Calculated properties

Ga dangling bond (backed by three N) with Mg in place of the Ga near the interface of HfO2 on GaN(0001), in the GaN, 0.7 Å away from interface 1 with HfO₂, gallium face (0001) by HISS (remark: one site in one model; a hybrid's energy for a metal is a doubtful reference; not checked against measurements) → passivation reaction energy (negative if exothermic) exchanging atoms with hcp Mg and α-Ga (Fermi level at mid-gap of GaN) -0.65 eV
ordered Hf₀.₅Zr₀.₅O₂ (Pc), pair made of N on the O site and Sc on the Hf site (N_O–Sc_Hf), polar orthorhombic phase, Hf and Zr in alternate (001) planes, charge +1, spin 1/2, on the O site with 2 Hf and 1 Zr at a mean 2.11 Å, about C1 symmetry, nucleus: Zr with 7 O at 2.04 to 2.44 Å, 3.25 Å from the atom with the most spin by DD-PBE0 on HSE06 geometries (remark: the isotropic part is numerically unsure by about 3 MHz; the isotropic part lacks core polarization) → isotropic ⁹¹Zr hyperfine coupling a -13.4 MHz